Simulation summary

At the r²SCAN+U level, AgW(PO4)2 [C2/m] shows a formation energy of -2.1 eV per atom.